DFT results

According to DFT-HSE06, Ga2Cu2SeTe3 in C2 ((001) biaxial strain, ε = -3.6%) has a theoretical minimum direct energy gap of 1.368 eV, a strain energy of 20.60 meV atom⁻¹ and an avg. in-plane stress (+ = tension) of -3.598 GPa.
According to r²SCAN+SOC, Ti4C2SSe in P-6m2 has an atomic volume of 12.9 Å³ per atom.
According to DFT-PBEsol, Zn3MgNa2KRbP4 in Cm has a heat of formation of -0.45 eV atom⁻¹.
At the DFT-HSE06 level, L12 TiPt3 in Pm-3m (-1% uniaxial strain along [111]) shows a DOS within ~0.2 eV of EF of 0.204 states/eV per atom, a mean Fermi speed of 3.714 10⁵ m/s, a strain energy of 1.867 meV atom⁻¹ and a tension-positive uniaxial stress of -4.000 GPa.